DFT results

DFT-r2SCAN gives Cu substituting for Ni (5-fold site) in YNi₃Si₃ (space group I4/mmm) (sublattice concentration 1/12) a substitutional energy of 0.97 eV.
DFT-r2SCAN gives Ge substituting for Cu in wurtz-stannite Cu₂HgSiS₄ (sublattice concentration 1/8) an a-axis length of 7.733 angstrom, a lattice parameter b of 6.571 angstrom, a c-axis lattice parameter of 6.263 angstrom, an average of the 4 shortest interatomic distances from the doping site of 2.572 angstrom and a volume change per atom of 3.486 %.
optPBE-vdW gives Sb substituting for In in Pd₃In (space group Pm3̄m) (sublattice concentration 1/8) a substitutional energy of -0.03 eV.
r2SCAN+rVV10 gives As substituting for Co in V3Co (space group Pm-3n) (1 in 8) a substitutional energy of -0.96 eV.
DFT-HSE06 predicts that the (001) surface of TiSiO4 (space group P-421m) (17.1 Å film) has a computed direct band gap of 3.335 eV.
r2SCANh gives a neutral Te vacancy (site 5 of 7) in ordered GeSb₂S₀.₅Te₃.₅ (space group Cm) (42-atom supercell) (remark: doubtful) a computed largest spacing between adjacent energy levels near the Fermi level of 0.428 eV and a computed HOMO-LUMO gap of 0.428 eV.
DFT-PBEsol gives PdPbF₆ (space group R3̄m) a compression modulus of 62 GPa.
DFT-r2SCAN predicts that neutral Ar in an interstitial position in ZrVI₆ (space group P3̄1m) (24-site supercell, all Δμ = 0 relative to the elemental phases) (remark: not the ground state; doubtful: it includes the strain energy of another functional's geometry) has an energy of formation of 1.54 eV.